orthorhombic Ir3 Si1 Zn2 (space group Cmmm, #65), (001) surface; r²SCAN; γ_surf: 2.17 J/m^2
Rb2Sb4S7 (space group P-1), (110) surface; r²SCAN+rVV10; γ_surf: 0.28 J/m^2
cubic In1 Ni2 Ti1 (space group Fm-3m, #225), (110) surface, NM calculation; r²SCAN; γ_surf: 1.65 J/m^2
hexagonal C3 Hf4 Sb1 (space group P63/mmc, #194), (0001) surface; r²SCAN; γ_surf: 1.35 J/m^2
tetragonal Hg1 Rb2 Sn1 Te4 (space group I-42m, #121), (301) surface; r²SCAN; γ_surf: 0.25 J/m^2
hexagonal BaTcO3, (20-21) surface; r²SCAN (remark: may be polar); γ_surf: 1.35 J/m^2
orthorhombic Be1 Ge1 N2 (space group Pna21, #33), (010) surface; r²SCAN+rVV10; γ_surf: 2.37 J/m^2
Heusler Co2MnSi (space group Fm-3m, #225), (100) surface; r²SCAN; γ_surf: 2.63 J/m^2
SmCuP2 (space group I4/mmm), (114) surface; r²SCAN; γ_surf: 0.96 J/m^2
NiAs-type MnSe (space group P63/mmc), (10-12) surface; r²SCAN; γ_surf: 0.59 J/m^2
Ti2NbSi (space group P42/n), (310) surface; r²SCAN; γ_surf: 2.35 J/m^2
trigonal Fe8 Ga1 Ta3 (space group P3m1, #156), (01-11) surface; r²SCAN; γ_surf: 2.62 J/m^2
spinel CdV2O4, (311) surface; r²SCAN; γ_surf: 1.32 J/m^2
Hf2BeSi (space group P21/m), (012) surface; r²SCAN; γ_surf: 2.16 J/m^2
Sr3V2O8 (space group R-3m), (01-18) surface; r²SCAN+rVV10; γ_surf: 0.98 J/m^2
rock-salt TaN, (211) surface; r²SCAN (remark: perhaps lowered by a distortion); γ_surf: 1.40 J/m^2
GdBi3Fe4O12 (space group Pm), (101) surface; r²SCAN+U (remark: may be polar); γ_surf: 1.02 J/m^2
rhombohedral Al3 Ni1 Zr2 (space group R-3m, #166), (02-21) surface, NM calculation; GGA-PBEsol; γ_surf: 1.92 J/m^2
trigonal Al2 Fe3 Ge1 (space group P-3m1, #164), (10-12) surface; r²SCAN; γ_surf: 1.52 J/m^2
tetragonal In3 Mn1 (space group P42/mnm, #136), (101) surface; r²SCAN; γ_surf: 0.67 J/m^2
Cu2Te3 (space group C2/m), (20-1) surface; r²SCAN+rVV10; γ_surf: 0.37 J/m^2
2H-TaSe2, (0001) surface; r²SCAN+rVV10; γ_surf: 0.19 J/m^2
tetragonal Hg1 K2 S4 Sn1 (space group I-42m, #121), (110) surface; r²SCAN; γ_surf: 0.19 J/m^2
GeTe2 (space group P-3m1), (01-12) surface; r²SCAN+rVV10; γ_surf: 0.34 J/m^2
tetragonal Cr1 Rh1 Ti2 (space group P4/mmm, #123), (210) surface; r²SCAN; γ_surf: 2.50 J/m^2
rhombohedral Ge1 Sc2 Se1 (space group R-3m, #166), (10-14) surface; r²SCAN+rVV10; γ_surf: 0.90 J/m^2
orthorhombic As3 Ba1 Rh5 (space group Cmcm, #63), (010) surface; r²SCAN; γ_surf: 1.30 J/m^2
cubic Rh1 Zn7 (space group Fm-3m, #225), (111) surface; r²SCAN; γ_surf: 0.83 J/m^2
tetragonal Au3 Ca1 Si1 (space group P4/nmm, #129), (100) surface; r²SCAN; γ_surf: 0.82 J/m^2
Tl2HgSnSe4 (space group I-42m), (310) surface; r²SCAN; γ_surf: 0.23 J/m^2
rhombohedral Co8 Sc3 Sn1 (space group R3m, #160), (10-14) surface; r²SCAN; γ_surf: 1.96 J/m^2
orthorhombic Ge1 Ho1 Ni1 (space group Pnma, #62), (101) surface, NM calculation; r²SCAN; γ_surf: 1.23 J/m^2